Calculated properties

Pd2Ni3 (C2/m), (100) surface, 11.2 Å film
functional: LDA
work function Φ: 5.10 eV

NiPtGeSi (010) surface (P2₁/m), 5.3 Å thin film
functional: PBE
work function Φ: 4.55 eV

SnTiZrSe₆ (Cm), two-dimensional (2D) nanosheet, 2 layers thick
functional: LDA
work function Φ: 5.78 eV

NbTa₂HfC₄ (010) surface (C2/m), 4.8 Å thin film
functional: PBEsol
work function Φ: 4.00 eV

SnTiS₂Se₂ (Pm), two-dimensional (2D) nanosheet, 2 layers thick
functional: BLYP
work function Φ: 5.54 eV

SnZrS₂Se₂ (Pm), two-dimensional (2D) nanosheet, 2 layers thick
functional: LDA
remark: doubtful
work function Φ: 6.16 eV

SnTaSe₄ (P2/m), two-dimensional (2D) nanosheet, 1-layer
functional: rVV10
work function Φ: 5.36 eV

palladium(II) selenide (PdSe) (P6₃/mmc), (112̄0)-oriented surface, 3.8 Å thin film
functional: r²SCAN
work function Φ: 4.80 eV

BaPSe₃ (010) surface (P2₁/c), 12.2 Å thin film
functional: PBE
work function Φ: 4.30 eV

MoSeTe, neutral missing tellurium atom (site 2 of 2) in a sheet, simulation box of 36 atoms
functional: PBEsol
remark: doubtful
work function Φ: 4.93 eV

Fe₂BaS₃ (110) surface (Cmcm), 13.2 Å thin film
functional: LDA
remark: doubtful
work function Φ: 3.31 eV

C49 titanium disilicide (001) surface (Cmcm), 3.6 Å thin film
functional: PBE
work function Φ: 4.28 eV
measured: TiSi2 (Fddd): work function = 4.1 eV